WV$_{2}$IrO$_{8}$ in Imm2, no. 44, (010) slab, 9.9 Å thin film
functional: vdW-DF-C09
work function φ: 5.12 eV

LaRhNiAl$_{2}$ in P4/nmm, no. 129, (100) slab, 8.5 Å thin film
functional: HSE06 hybrid DFT
work function φ: 3.68 eV

B2 DyAl, (110) slab, 5.0 Å thin film
functional: r2SCAN meta-GGA
work function φ: 2.91 eV

VNi$_{2}$Te$_{3}$ in P2$_{1}$/m, no. 11, two-dimensional structure, 1 monolayer
functional: HSE03
work function φ: 4.79 eV

B19 TiAu in Pmma, no. 51, (100) slab, 18.4 Å thin film
functional: AM05
remark: doubtful
work function φ: 3.91 eV

RhCo in P4/mmm, no. 123, (110) slab, 9.2 Å thin film
functional: BEEF-vdW
work function φ: 4.92 eV

YSc2ZrSb2 in I4mm, (100) surface, 6.2 Å film
functional: HSE06 hybrid DFT
work function φ: 3.35 eV

MnPd$_{2}$Ga, (100)-cut slab, approximately 8 Å in thickness, {110}-oriented with respect to the parent tetragonal axes
functional: DFT (PBEsol)
work function φ: 4.49 eV

TaCuZn$_{2}$ in P4/mmm, no. 123, (110) slab, 5.9 Å thin film
functional: DFT (PBEsol)
work function φ: 4.37 eV

VW$_{2}$Si$_{6}$ in I4/mmm, no. 139, (110) slab, 9.0 Å thin film
functional: r2SCAN+SOC
work function φ: 4.26 eV

OsBiSe in P21/c, (100) surface, 12.0 Å film
functional: LAK
remark: doubtful
work function φ: 4.39 eV

AgAl in P4/mmm, no. 123, (100) slab, 4.3 Å thin film
functional: r2SCAN+SOC
remark: doubtful
work function φ: 4.22 eV